First-principles data

| formula | space group | case | experimental value | theory | remark | total magnetic moment per atom [μB per atom] |
|---|---|---|---|---|---|---|
| Pt2CoFe3 | P2/m | -1.2% biaxial strain in the (010) plane | - | TM | - | 1.83 |
| PrAg3Sb2 | P-3m1 | - | - | GGA-PBEsol | - | 0.35 |
| Cu3CoSc4 | P4/mmm | - | - | r²SCAN | - | 0.07 |
| Au2USi2 | P4/nmm | - | - | BEEF-vdW | not the ground state | 0.57 |
| FeNa2Br4 | Cmmm | spins parallel | - | LDA | - | 0.57 |
| CoFe2Ni3 | Amm2 | - | - | GGA-PBEsol | - | 1.42 |
| Cu2Ni4Fe | C2/m | - | - | HSE12s | doubtful: it relaxed to a cell whose proportions differ from the given one's by over 8% | 1.01 |
| CrRaS2 | P4/nmm | +4.5% biaxial strain in the (001) plane, other dimensions held | - | HISS | - | 1.00 |
| Ni3Fe8Mn | Pmmm | at 2.5 GPa | - | GGA-PBEsol | - | 2.07 |
| AlCo2Mn | P4/mmm | - | AlCo2Mn (B2/L21): saturation moment per atom 1 μB (spontaneous magnetisation at 4.2 or 5 K) | GGA-PBEsol | - | 1.01 |
| C15 Rh2Eu | - | -1.2% biaxial strain in the (001) plane | - | BEEF-vdW | - | 2.15 |
| Fe6TiGe6 | Immm | on the lattice of MnFe6Ge6 | - | r²SCAN | - | 1.09 |
| DyHO2 | P2_1/m | - | - | PBEsol+SOC | - | 1.23 |
| KU2Te6 | Immm | - | - | PBEsol+SOC | - | 0.35 |
| Al6PtCoRh4 | P4/mmm | - | - | r²SCAN | - | 0.04 |
| CuCo5 | Cmmm | +0.75% biaxial strain in the (100) plane | - | HSE | - | 1.60 |